DFT results

RbVWBr₆ [P6̄m2, No. 187] was studied in r2SCAN+U+rVV10, where its density equals 4.39 g/cc and its energy relative to competing phases equals 35 meV per atom.
YTiSeS [P6₃mc, No. 186] was studied in DFT (PBE), where its density equals 5.29 g/cc, its energy relative to competing phases equals 128 meV per atom, its E_coh equals 5.32 eV per atom and its Fermi-level density of states equals 0.65 per eV per atom.
TiV₄O₅ [P1̄, No. 2] was studied in r2SCAN meta-GGA, where its density equals 5.61 g/cc, its energy relative to competing phases equals 151 meV per atom and its E_coh equals 6.01 eV per atom.
Within r2SCAN+U, NbVF₆ [P1̄, No. 2] is found to have a density of 3.70 g/cc.
Within r2SCAN+U, CaMn3Si4O12 [Im-3] is found to have a density of 4.82 g/cc and an energy relative to competing phases of 217 meV per atom.
NdZn₂Ga₂ [I4/mmm, No. 139] was studied in r2SCAN meta-GGA, where its density equals 7.34 g/cc and its Fermi-level density of states equals 0.266 per eV per atom.
Within r2SCAN+rVV10, ordered Cs₀.₅Rb₀.₅Br [Fm3̄m, No. 225] is found to have a density of 4.30 g/cc, an energy relative to competing phases of 10 meV per atom and an E_coh of 3.15 eV per atom.
cubic HfO2 [Fm-3m] was studied in r2SCAN meta-GGA, where its density equals 10.80 g/cc, its energy relative to competing phases equals 81 meV per atom and its E_coh equals 7.74 eV per atom. When HfO2 (Fm-3m) is measured, the density is 10.43 g/cm³ (cubic). When HfO2 (phase not stated) is measured, the cohesive energy is 7.815 eV per atom (heats of formation).
EuIn₂ [Imma, No. 74] was studied in DFT (PBE), where its density equals 7.36 g/cc, its energy relative to competing phases equals 33 meV per atom, its E_coh equals 2.66 eV per atom and its Fermi-level density of states equals 0.69 per eV per atom.
La₂BiI₂ [P3̄m1, No. 164] was studied in r2SCAN+rVV10, where its density equals 6.13 g/cc, its energy relative to competing phases equals -10 meV per atom, its E_coh equals 4.31 eV per atom and its Fermi-level density of states equals 0.38 per eV per atom.
Within r2SCAN meta-GGA, TaIr₇ [Fmmm, No. 69] is found to have a density of 21.74 g/cc, an energy relative to competing phases of 103 meV per atom, an E_coh of 7.50 eV per atom and a Fermi-level density of states of 0.91 per eV per atom.
Within r2SCAN+U, Cs₄Mn₂F₁₁ [I4mm, No. 107] is found to have a density of 3.98 g/cc and an energy relative to competing phases of 20 meV per atom.
Within r2SCAN+rVV10, Cs₂AuOBr [C222₁, No. 20] is found to have a density of 5.93 g/cc, an energy relative to competing phases of 87 meV per atom and an E_coh of 3.25 eV per atom.
Within r2SCAN+U+rVV10, Ca₂FeTeCl₄ [P3̄m1, No. 164] is found to have a density of 3.05 g/cc and a Fermi-level density of states of 0.02 per eV per atom.
Within DFT (PBE), Rb₄SiS₄ [P4̄2₁c, No. 114] is found to have a density of 2.73 g/cc, an energy relative to competing phases of -15 meV per atom and an E_coh of 3.32 eV per atom.
zinc aluminum telluride [Pmm2, No. 25] was studied in r2SCAN+rVV10, where its density equals 4.87 g/cc and its E_coh equals 3.25 eV per atom. In experiments on ZnAl2Te4 (defect chalcopyrite or defect stannite), the density is 4.91 g/cm³ (298 K).
kesterite Cu2ZnGeS4 [I-4] was studied in r2SCAN meta-GGA, where its density equals 4.40 g/cc, its energy relative to competing phases equals -6 meV per atom and its E_coh equals 3.67 eV per atom. As measured, Cu2ZnGeS4 (orthorhombic wurtz-stannite, Pmn21) has a density of 4.35 g/cm³ (calculated from X-ray cell).
Within r2SCAN+rVV10, RbAu₂Br₆Cl [Cc, No. 9] is found to have a density of 5.36 g/cc, an energy relative to competing phases of 31 meV per atom and an E_coh of 2.47 eV per atom.
Within r2SCAN meta-GGA, magnesium indium selenide [R3̄m, No. 166] is found to have a density of 4.84 g/cc, an energy relative to competing phases of -16 meV per atom and an E_coh of 3.31 eV per atom.
Within r2SCAN meta-GGA, Sr₅(BO₃)₃Cl [C222₁, No. 20] is found to have a density of 4.08 g/cc, an energy relative to competing phases of -1 meV per atom and an E_coh of 6.11 eV per atom.
MgFe₃B₈O₁₆ [C2, No. 5] was studied in r2SCAN+U, where its density equals 3.94 g/cc.
Rb₂Cr₃F₉ [P1, No. 1] was studied in r2SCAN+U, where its density equals 3.99 g/cc.
Within r2SCAN meta-GGA, Ca₇Mg₆ [P6/mmm, No. 191] is found to have a density of 1.64 g/cc, an energy relative to competing phases of 65 meV per atom, an E_coh of 1.94 eV per atom and a Fermi-level density of states of 0.83 per eV per atom.
Tl₃Fe₂Mo₂O₁₃ [Cm, No. 8] was studied in r2SCAN+U, where its density equals 6.90 g/cc and its energy relative to competing phases equals 147 meV per atom.